Computed values

crystal  symmetry  case  method  remark  ΔHf [eV/atom]
monoclinic ordered Ge₁.₅Sn₁.₅Pb  #5  -  GGA-PBEsol  -  0.14
triclinic La₄Te₂SeS₅  #1  -  GGA-PBEsol  -  -1.74
trigonal ZrGe₂O₆  #162  -  r2SCAN+rVV10  -  -2.52
ZrNiSi2  Cmcm  -  MACE-MPA-0 (machine-learned potential)  -  -0.75
barytocalcite BaCaC₂O₆  -  -  MACE-MPA-0 (machine-learned potential)  -  -2.45
Zr2Se3Te  Cc  sheet, 1 layer  r2SCAN+rVV10  doubtful: it includes the strain energy of another functional's geometry  -1.36
rhombohedral Ti₃Mo₃Al₂  #155  -  HSE  doubtful: it includes the strain energy of another functional's geometry  -0.27
AuAsS  Pca21  -  SevenNet-l3i5 (machine-learned potential)  doubtful: it includes the strain energy of another functional's geometry  -0.04
monoclinic Cu₄SiGeTe₆  #8  -  r²SCAN  -  -0.11
monoclinic Hf₅ZrC₄N₂  #12  -  GGA-PBEsol  -  -1.38
hexagonal Hf₆Sb₂As  #189  -  PET-OMat-S (machine-learned potential)  -  -0.54
hexagonal Bi₂Si₃S₉  #176  -  GGA-PBEsol  -  -0.45
monoclinic RbLiCdS₂  #12  -  PET-OMAD-S (machine-learned potential)  -  -1.05
Ti3VIn2  Amm2  -  rSCAN  doubtful: it includes the strain energy of another functional's geometry  -0.18
monoclinic FeCo₃Pt₄Ni₆  #6  -  MACE-MPA-0 (machine-learned potential)  -  0.01
orthorhombic Mg₅In₆Ga  #71  -  GGA-PBEsol  -  -0.10